Calculated properties

## InGaZnO4, recoiling O atom, layered, Ga/Zn-ordered structure, axes b < a < c, bonded to 1 Ga and 3 In, 182-atom cell at 0 K, kicked along [-0.05 1 0.05], 39° from pointing at a bonded neighbour, on a line that passes 0.5 Å from the O atom 3.3 Å ahead, one trajectory after a recoil of 15.7 eV
HSE06 on r2SCAN geometries results
remark: not checked against measurements; may be off, as a trajectory didn't conserve energy well; may depend on the k-points and the cell's size
max. PE over trajectory frames (perfect lattice taken as zero): 12.01 eV